Calculated properties

When NiIn2 (I4/mcm) is calculated with AM05, the calculated band gap is 0.00 eV.
We ran SOGGA on In$_3$AsSb$_2$ (F222) and found that its density of states within about 0.4 eV of the Fermi level is 0.425 states/eV per atom.